an extra carbon atom in an interstitial position near the SiO2/SiC(11-20) boundary (4H polytype) (0.7 Å into the amorphous SiO2 from interface 2, bonded to 1 C + 1 O at charge +2, bonded to 1 C + 1 O + 1 Si at charge -2) was studied in HSE (remark: one site in one model; this method missed its lab check; includes rebonding), where its ΔQ between the relaxed geometries of charge states +2 and 0 equals 6.7 amu^½ Å.
Within HSE, a Hf substitutional on Al (Hf_Al) in θ-Al2O3 [C2/m] (6-fold O-coordinated Al site, mean distance 1.93 Å, total magnetic moment 1 μB for q = 0 and 0 μB for q = -1) is found to have a mass-weighted atomic displacement between the relaxed 0 and -1 charge states of 2.65 amu^½ Å and a largest shift in atomic position between the relaxed 0 and -1 charge states of 0.29 Å.
A Ti substitutional on Mg (Ti_Mg) in MgO (M_tot = 0 μ_B at q = +2, M_tot = 1 μ_B at q = +1) was studied in HSE, where its mass-weighted atomic displacement between the relaxed +2 and +1 charge states equals 1.14 amu^½ Å and its largest shift in atomic position between the relaxed +2 and +1 charge states equals 0.12 Å.
Within HSE, a Ga–Ga defect pair (Ga_Si–Ga_Si) in Si (M_tot = 0 μ_B at q = 0, M_tot = 1 μ_B at q = -1) is found to have a mass-weighted atomic displacement between the relaxed 0 and -1 charge states of 2.78 amu^½ Å and a largest shift in atomic position between the relaxed 0 and -1 charge states of 0.23 Å.
A Cl–H defect pair (Cl_C–H_i) in 4H-SiC [P6_3mc] (at the h site of C, total magnetic moment 0 μ_B for q = 0 and 1 μ_B for q = -1) was studied in HSE (remark: depends on the cell's size), where its mass-weighted atomic displacement between the relaxed 0 and -1 charge states equals 1.46 amu^½ Å and its largest shift in atomic position between the relaxed 0 and -1 charge states equals 0.25 Å.
A C–vacancy defect pair (C_O–Vac_O) in quartz (SiO2) [P3_221] (M_tot = 1 μ_B at q = +3, M_tot = 0 μ_B at q = +2, metastable state at q = +2) was studied in HISS (remark: one charge is never the lowest (negative U); a lower electronic state was found; the pair isn't bound at some charges; an unsure charge correction), where its mass-weighted atomic displacement between the relaxed +3 and +2 charge states equals 11.08 amu^½ Å and its largest shift in atomic position between the relaxed +3 and +2 charge states equals 1.03 Å.
An Ir substitutional on Sn (Ir_Sn) in tetragonal rutile SnO2 (M_tot = 2 μ_B at q = +1, M_tot = 1 μ_B at q = 0) was studied in DD-r²SCAN, where its mass-weighted atomic displacement between the relaxed +1 and 0 charge states equals 1.15 amu^½ Å and its largest shift in atomic position between the relaxed +1 and 0 charge states equals 0.05 Å.
Within HISS, a Ti–N defect pair (Ti_Hf–N_i) in monoclinic HfO2 [P2_1/c] (M_tot = 0 μ_B at q = +1, M_tot = 1 μ_B at q = 0, metastable state at q = 0) (remark: one charge is never the lowest (negative U)) is found to have a mass-weighted atomic displacement between the relaxed +1 and 0 charge states of 1.76 amu^½ Å and a largest shift in atomic position between the relaxed +1 and 0 charge states of 0.15 Å.
a-La2O3/a-SiO2 interface with a nearby oxygen vacancy (a-SiO2 side, 3.3 Å from interface 2, site with 2 Si nearest neighbors) was studied in HSE (remark: one site in one model; a metastable level; this method missed its lab check; includes rebonding), where its ΔQ between the relaxed geometries of charge states +1 and 0 equals 14.8 amu^½ Å.
C on La's site in hexagonal La2O3 [P-3m1] (net spin 1 μB at charge -2 and 2 μB at charge -3, in a metastable form at charge -2) was studied in DD-r²SCAN (remark: one charge is never the lowest (negative U); the same atoms are lower as another defect), where its mass-weighted atomic displacement between the relaxed -2 and -3 charge states equals 5.00 amu^½ Å and its largest shift in atomic position between the relaxed -2 and -3 charge states equals 0.67 Å.